FeV3Sc4O12 (P-1, #2) | HSE06 (remark: doubtful: it includes the strain energy of another functional's geometry) | energy of mixing from ScVO3 and ScFeO3 in the Pnma structure 2.082 meV/atom